First-principles data

PBE0 run on BiSbSe3 [P21/m] finished: calculated minimum direct band gap = 1.459 eV
GAM run on Ga2Al2NAs3 [P-4m2], +1.5% biaxial strain in the (001) plane finished: calculated minimum direct band gap = 0.683 eV
DFT-LDA run on Pb4SSe3 [R-3m], on the lattice of Ba4SSe3 finished: calculated minimum direct band gap = 0.735 eV
evGW0@r²SCAN run on C10H6S2 [P-1], at 0.5 GPa finished: calculated minimum direct band gap = 4.623 eV
SCAN run on CO2 [Pa-3] finished: calculated minimum direct band gap = 7.530 eV
HSE06 hybrid DFT run on Pb2Cd2SnSe5 [P-1], at 2 GPa finished: calculated minimum direct band gap = 1.364 eV
DSH run on BaSrSbI [R3m] finished: calculated minimum direct band gap = 2.319 eV
r²SCAN0 run on tetragonal CaTiO3, +0.75% shear strain between [100] and [001] finished: calculated minimum direct band gap = 4.928 eV; vs measured: unstrained CaTiO3 (orthorhombic perovskite, Pnma): smallest direct gap = 3.5 eV (Gamma-Gamma, approximate)